DFT results

r2SCAN run on scandium zirconium tin nitride (Sc3ZrSn2N2) (space group P3m1) finished: incompressibility = 123 GPa
r2SCAN run on strontium nickel gallium silicide (Sr2Ni4Ga3Si) (space group P-4m2) finished: incompressibility = 86 GPa
r2SCAN+rVV10 run on barium gallium oxide (Ba3GaO) (space group Pnma) finished: incompressibility = 37 GPa
r2SCAN run on strontium gallium silicide (Sr4Ga3Si) (space group Pmm2) finished: incompressibility = 35 GPa
r2SCAN run on Zr-Zn compound ZrZn7 (space group P4/mmm) finished: incompressibility = 100 GPa
r2SCAN+rVV10 run on C20H18N4NiO6 (space group P-1) finished: incompressibility = 24 GPa
r2SCAN run on half-Heusler YNiSb finished: incompressibility = 98 GPa
r2SCAN run on pucherite (BiVO4) finished: incompressibility = 89 GPa; vs experiment: BiVO4 (C2/c): bulk modulus = 150 GPa